DFT results

Task: estimate the PET-OMat-S (machine-learned potential) result for Y2ZnC (P6_3/mmc).
Answer: lowest optical phonon at the zone centre (negative if imaginary) 25.27 cm⁻¹

Task: estimate the HSE result for ScB3N4 (P-4m2).
Answer: lowest optical phonon at the zone centre (negative if imaginary) 49.75 cm⁻¹

Task: estimate the GGA-PBEsol result for AgNaSn2Cl6 (R3).
Answer: lowest optical phonon at the zone centre (negative if imaginary) 39.77 cm⁻¹

Q: What does HSE give for RbScO2 (P6_3/mmc) (+2% uniaxial strain along [1-100], other dimensions held)?
A: The lowest optical phonon at the zone centre (negative if imaginary) is 66.01 cm⁻¹.

Q: What does PBE0 give for Bi2O2Se (I4/mmm)?
A: The lowest optical phonon at the zone centre (negative if imaginary) is 21.26 cm⁻¹.

Q: What does HSE give for MgZrIrTl (F-43m)?
A: The lowest optical phonon at the zone centre (negative if imaginary) is 119.2 cm⁻¹.

Q: What does GGA-PBEsol give for ZnPb3S3Se (R3m)?
A: The lowest optical phonon at the zone centre (negative if imaginary) is 32.38 cm⁻¹.

Task: estimate the r²SCAN+D3(BJ) result for Y2SeH4 (R-3m).
Answer: lowest optical phonon at the zone centre (negative if imaginary) 113.9 cm⁻¹, mean electronic relative permittivity 7.351 and long-wavelength refractive index (mean over directions) 2.711

Q: What does GGA-PBEsol give for orthorhombic Cu2ZnSiS4 (+2.25% uniaxial strain along [001])?
A: The lowest optical phonon at the zone centre (negative if imaginary) is 65.47 cm⁻¹.

Task: estimate the PET-OMat-S (machine-learned potential) result for SrCu2O4 (I41/a).
Answer: lowest optical phonon at the zone centre (negative if imaginary) 132.2 cm⁻¹, mean lattice thermal conductivity at 300 K 11.06 W/(m K), lattice thermal conductivity across the c axis at 300 K 10.93 W/(m K), lattice thermal conductivity along the c axis at 300 K 11.34 W/(m K) and mean lattice thermal conductivity at 300 K with a single isotope of each element 11.13 W/(m K)

Task: estimate the HSE result for MoSi2-type Ti2Pd (I4/mmm) (-4.5% biaxial strain in the (100) plane, other dimensions held).
Answer: lowest optical phonon at the zone centre (negative if imaginary) 182.2 cm⁻¹

Task: estimate the r²SCAN result for HfSiGe2O8 (P2/m).
Answer: lowest optical phonon at the zone centre (negative if imaginary) 121.8 cm⁻¹, mean lattice thermal conductivity at 300 K 19.25 W/(m K) and mean lattice thermal conductivity at 300 K with a single isotope of each element 19.59 W/(m K)

Task: estimate the HSE result for SrScNiAs2 (I-4m2).
Answer: lowest optical phonon at the zone centre (negative if imaginary) 84.78 cm⁻¹

Task: estimate the GGA-PBEsol result for ordered Mo0.5W0.5Si2 (Cmmm).
Answer: lowest optical phonon at the zone centre (negative if imaginary) 176.2 cm⁻¹

Task: estimate the GGA-PBEsol result for TaNi2Si2 (I4/mmm).
Answer: lowest optical phonon at the zone centre (negative if imaginary) 136.3 cm⁻¹, resistivity from phonons at 300 K (in the basal plane) 30.16 μΩ cm, resistivity from phonons at 300 K (along c) 20.76 μΩ cm, electron-phonon coupling constant λ 0.350 and electrons' mean free path at 300 K 5.609 nm

Task: estimate the HSE result for A15 V3Sn (Pm-3n) (-0.5% uniaxial strain along [110]).
Answer: lowest optical phonon at the zone centre (negative if imaginary) 89.10 cm⁻¹

Q: What does PET-MAD-S 1.6 (machine-learned potential) give for RbZn5 (P6/mmm)?
A: The lowest optical phonon at the zone centre (negative if imaginary) is 59.07 cm⁻¹.

Task: estimate the GGA-PBEsol result for In4N3Sb (Pm).
Answer: lowest optical phonon at the zone centre (negative if imaginary) 44.20 cm⁻¹

Task: estimate the GGA-PBEsol result for Sr2CdO3 (Immm).
Answer: lowest optical phonon at the zone centre (negative if imaginary) 62.80 cm⁻¹, mean electronic relative permittivity 4.632 and long-wavelength refractive index (mean over directions) 2.152

Q: What does r²SCAN give for Ga2AlBP4 (P3m1)?
A: The lowest optical phonon at the zone centre (negative if imaginary) is 73.96 cm⁻¹.

Q: What does GGA-PBEsol give for ordered Sn0.25Si0.75 (P-6m2)?
A: The lowest optical phonon at the zone centre (negative if imaginary) is 46.99 cm⁻¹ and the lattice thermal conductivity across the c axis at 300 K is 38.70 W/(m K).

Q: What does GGA-PBEsol give for Cd4HgS4Te (Imm2) (+1% biaxial strain in the (001) plane)?
A: The lowest optical phonon at the zone centre (negative if imaginary) is 28.18 cm⁻¹.

Q: What does vdW-DF2 give for WZn2Ga (P4/mmm)?
A: The lowest optical phonon at the zone centre (negative if imaginary) is 90.76 cm⁻¹.

Task: estimate the r²SCAN+D3(BJ) result for Au2GeTe3 (Cmc2_1) (on the lattice of Au2SiTe3).
Answer: lowest optical phonon at the zone centre (negative if imaginary) 16.61 cm⁻¹